Calculated properties

SrAuAl2 (Cmcm); r2SCAN; plasma frequency: 4.25 eV; rms Fermi velocity: 6.67 ×10⁵ m/s; resistivity times mean free path: 19.6 ×10⁻¹⁶ Ω m²; lowest plasma frequency: 3.73 eV; highest plasma frequency: 4.85 eV; resistivity times mean free path along best axis: 16.1 ×10⁻¹⁶ Ω m²
La6IrPt3 (P2_1/c); r2SCAN; mean Bader charge (La): 1.32 e; mean Bader charge (Ir): -2.05 e; mean Bader charge (Pt): -1.96 e
FeCoRh4Ga2 (P4/mmm); r2SCAN; calculated band gap: 0.0 eV
TiVGeC (P-3m1); r2SCAN; calculated band gap: 0.0 eV